compound & space group & functional & E$_{form}$ [eV atom⁻¹] \\
\hline
rhombohedral Rb$_6$NpO$_6$ & R-3 & r²SCAN & -2.06 \\
tetragonal TiNi$_2$Al$_3$ & P4/mmm & r²SCAN & -0.61 \\
monoclinic AuSbSe & Cm & r²SCAN+rVV10 & -0.13 \\
tetragonal Y$_4$PdAg$_3$ & P4/mmm & r²SCAN & -0.46 \\
tetragonal LaHfZn$_2$ & P4/mmm & r²SCAN & -0.22 \\
orthorhombic Rb$_2$CoFeS$_4$ & Fddd & r²SCAN+rVV10 & -0.94 \\
rhombohedral SrNi$_2$Cu & R-3m & r²SCAN & -0.02 \\
monoclinic RbFeP$_2$O$_7$ (rubidium iron pyrophosphate) & P2$_1$/c & r²SCAN+U & -2.41 \\
ScMgAuGa & F-43m & r²SCAN & -0.64 \\
monoclinic CuCdCl$_4$ & C2/c & r²SCAN+U+rVV10 & -1.03 \\
triclinic CuP$_4$O$_{11}$ (copper ultraphosphate) & P-1 & r²SCAN+U & -2.15 \\
orthorhombic WFeB & Pnma & r²SCAN & -0.30 \\